First-principles data

DFT (PBEsol) predicts that ZrO2:Ga (Pca2₁, 6.25% cation-site substitution, 1.56% of O sites vacant for charge balance) ((001) thin film under +2% epitaxial strain, equal biaxial, one Zr30Ga2O63 SQS supercell, single-domain, Cartesian 1 along the longest lattice vector of the polar cell, 3 along +P with fluorite as the zero of polarization) (remark: not checked against measurements) has a piezoelectric stress constant e33 of -1.80 C/m², a piezoelectric stress constant e31 of -2.32 C/m², a piezoelectric stress constant e32 of -1.90 C/m², a piezoelectric stress constant e15 of -0.47 C/m² and a piezoelectric stress constant e24 of 0.85 C/m². optB88-vdW//r2SCAN+rVV10 predicts that the reaction O-[C4H12NSi]* + MoO2Br2 → O-MoOBr2(O[C4H12NSi])* at a full inhibitor layer of bis(dimethylamino)dimethylsilane (bound by SiMe2(NMe2)2 + H* → SiC4H12N* + C2H7N; 1.8 per nm²), less one molecule per cell, on a-Al2O3 with an OH site density of 7.2 sites/nm² (in-plane cell area 1.11 nm²) (remark: not checked against measurements; an unconfirmed saddle; one patch of a glass that a learned potential made; other bonds change too; the slab has a lower form) has a saddle-point energy relative to the isolated reactants of -0.12 eV and an activation barrier from the adsorbed state of 1.36 eV. optB88-vdW//rev-vdW-DF2 predicts that the reaction HCOOH* → COOH* + H* on Rh(111) precovered with 3.0 CH2CHCH2 per nm² (1.01 nm² cell) (remark: the same calculation in rev-vdW-DF2 missed its lab check on clean surfaces' barriers; any barrier to entering the layer is left out) has a saddle-point energy with respect to the gaseous reactant of -0.28 eV. PBEsol on r2SCAN+rVV10 geometries gives a free-standing (011) slab of polar orthorhombic (Pca21) Hf0.5Zr0.5O2 with 4 cation layers (polar c axis, alternating Hf/Zr planes, 1 × (F⁻ added to the positive face, O → F on the negative face) per 37 Å² surface cell) (remark: not checked against measurements) a surface energy per unit area (mean of both faces, relative to the crystal and free HF and H2O at 0 K) of 0.81 J/m², a total energy referenced to the monoclinic (P21/c) bulk crystal and isolated HF and H2O at T = 0 K of 526.7 meV per cation, a total energy of the corresponding bulk phase relative to the bulk m-phase (P21/c) of 55.2 meV per cation, a reaction energy per pair of surface charges added to the bare film, consuming HF and releasing H2O (negative = favorable) of -4.041 eV and a vacuum level on the side the polarization points toward minus that on the opposite side of 1.75 eV. r2SCAN+rVV10 gives a free-standing (011) slab of polar orthorhombic (Pca21) HfO2 with 8 cation layers (polar along c, each face carrying 1 × 2 F in place of 1 O per 37 Å²) (remark: not checked against measurements; it may have no barrier to the lower form; only metastable) a ratio of mid-film to bulk polar displacement along the bulk polar direction of 37 %, a mid-film cation–anion polar displacement (in-plane magnitude) of 0.102 Å and a cation off-centering with respect to the anion sublattice in the middle of the film, toward the positive face of 0.051 Å. rev-vdW-DF2 gives a single Ge-for-Si substitution in the terminating Co/Si plane of CoSi(100) (remark: this method missed its lab check on pure metals) a segregation energy ΔE_seg referenced to a like site 4.4 Å beneath the surface (negative values favour this site) of -0.77 eV. HSE06-D3(BJ)//r2SCAN+rVV10 predicts that the reaction Hf(NMe2)4 → Hf(NMe2)3* + NMe2* (Hf(NMe2)4 = tetrakis(dimethylamido)hafnium) at a full inhibitor layer of butanethiol (bound by BuSH + OH* → C4H9S* + H2O; 4.1 per nm²), less one molecule per cell, on amorphous MoO3 with an OH density of 4.1 nm⁻², as a model of native Mo oxide (in-plane cell area 1.46 nm²) (remark: not checked against measurements; from a constrained structure, not a true saddle; one patch of a glass that a learned potential made) has a saddle-point energy relative to the isolated reactants of -0.61 eV, an activation barrier from the adsorbed state of 0.16 eV and a shift of the transition-state energy by the inhibitor, inhibited less uninhibited surface, each at its best site of 0.20 eV. r2SCAN + Boltzmann transport with a constant mean free path predicts that La2Pd2Pb in P4/mbm (r2SCAN lattice parameters and atomic positions) (remark: not checked against measurements) has a [ρ(B) − ρ(0)]/ρ(0) (orbital, B ⊥ J, mean of three axes, Bλ = 100 T nm) of 2.1 %, a [ρ(B) − ρ(0)]/ρ(0) (orbital, B ⊥ J, mean of three axes, Bλ = 1000 T nm) of 47 %, an orbital Δρ/ρ (B ∥ I, three-axis average, Bℓ = 100 T nm) of 0.79 % and an orbital Δρ/ρ (B ∥ I, three-axis average, Bℓ = 1000 T nm) of 8.8 %.